Simulation summary

Task: estimate the DFT-r2SCAN result for Ba2S3 [P-1].
Answer: atomic volume 30.1 Å³ per atom

Task: estimate the HSE06+D3(BJ) result for PtHfSe3Te [P3m1] (+1.5% biaxial strain in the (0001) plane).
Answer: theoretical energy band gap 0.00 eV

Task: estimate the r2SCAN50 result for SnCdAgCuSSe3 [P1].
Answer: theoretical energy band gap 3.43 eV

Q: What does DFT-r2SCAN give for Ca2MgF6 [I4/mmm] (remark: without LO-TO splitting)?
A: The highest optical phonon frequency at Γ is 650 1/cm.